At the LAK level, a neutral missing tin atom (v_Sn) (site 1 of 2) in ε-AuSn₂ (Sn-rich case, periodic cell with 24 atoms) (remark: doubtful: it includes the strain energy of another functional's geometry) shows a defect formation enthalpy ΔHf of -0.18 eV.

At the DFT-PBE level, TaV₂C₃ (space group P6̄2c) shows a D(E) averaged from about 0.4 eV below to about 0.4 eV above EF of 0.649 states/eV per atom, a spin polarization near EF of 0.90 % and a highest spin moment of any atom of 1.051 Bohr magnetons.